Calculated properties

Ru, -2.4% biaxial strain in the (10-10) plane / PW91 / lowest optical phonon at the zone centre (negative if imaginary) 202.7 cm⁻¹
NbS2Cl2 (space group C2/m), -2.4% uniaxial strain along [100], other dimensions held / MACE-MPA-0+D3(BJ) (machine-learned potential) / energy relative to the unstrained cell 4.162 meV/atom / uniaxial stress, positive in tension -2.583 GPa
Co₂PdNiGe₄ (space group Pm) / PET-OMat-S (machine-learned potential) / volume 14.2 Å³ per atom
MoCo2NiSi8 (space group R3m) / SevenNet-l3i5 (machine-learned potential) / lowest optical phonon at the zone centre (negative if imaginary) 77.94 cm⁻¹
TaMoN₂ (space group P3m1) / AM05 (remark: doubtful: it includes the strain energy of another functional's geometry) / formation energy -1.01 eV per atom
K₃Ta₂NbO₉ (space group P4/mmm), +4.5% shear strain between [100] and [001] / DFT-PBEsol / mean electron effective mass 0.40 electron masses
LaLuAl₂O₆ (space group P3̄m1), at 12 GPa / PBE0@PBE / calculated band gap 6.48 eV
TaNbO₅ (space group Pm), at 1.5 GPa / DFT-r2SCAN / longest distance from Ta to its first shell of neighbours 2.171 Å / change in volume -0.664 %
MoSeTe (space group P3̄m1) / vdW-DF-cx / volume 22.9 Å³ per atom
In3Al3AsSb5 (space group Pmm2), -1% biaxial strain in the (001) plane / DFT (LDA) / calculated smallest direct gap 0.244 eV
In₈TeSSe₆ (space group R3m) / PET-OMat-S+D3(BJ) (machine-learned potential) (remark: without LO-TO splitting) / highest zone-center phonon frequency 256 cm⁻¹
Zn₅S₃Se₂ (space group R3m), +1.5% shear strain between [11-20] and [1-100] / DFT-PBEsol / calculated band gap 1.37 eV
MoSe₂, 2D form, -2% biaxial strain in its plane / LAK / energy relative to the unstrained cell 11.98 meV/atom / mean in-plane stress, positive in tension -2.955 N/m
alpha-quartz SiO₂ / DFT-r2SCAN / formation energy -3.02 eV per atom [experimental value: formation enthalpy = -911 kJ/mol (α quartz, 298.15 K)]
Fe₂PtNi₅ (space group Pmmm) / DFT-PBEsol / longest distance from Fe to its first shell of neighbours 2.573 Å
Na₂ZnVO₄ (space group P6̄m2) / DFT-PBE / calculated band gap 0.00 eV
Ti2Fe4SnC (space group P4/mmm), at 8 GPa / DFT-PBEsol (remark: doubtful) / density of states within about 0.2 eV of the Fermi level 0.280 states/eV per atom
Al / r2SCAN+D4 / density of states within about 0.2 eV of the Fermi level 0.343 states/eV per atom / mean Fermi velocity 15.41 10⁵ m/s
rocksalt SrTe (space group Fm3̄m) / SCAN / mean electron effective mass 0.36 electron masses
PbSb₂Te₄, 2D form / DFT-PBE / electron affinity 4.38 eV
CdSnSSe (space group P4/mmm) / PET-MAD-S 1.6 (machine-learned potential) / formation energy -0.53 eV per atom
PbBr2, sheet, +2.4% biaxial strain in its plane / MS2 / electron affinity 4.22 eV
Ba2CrMnO6 (space group P-3m1) / PET-OMat-S (machine-learned potential) / volume 14.4 Å³ per atom
RbLi₄La (space group P6/mmm), -1% uniaxial strain along [0001] / MACE-MPA-0 (machine-learned potential) (remark: doubtful: it relaxed to a cell whose proportions differ from the given one's by over 8%) / lowest optical phonon at the zone centre (negative if imaginary) 23.75 cm⁻¹